First-principles data

With DFT-PBEsol, we obtain for monoclinic Sn₄Te₅S in No. 12 a calculated bandgap energy of 0.00 eV.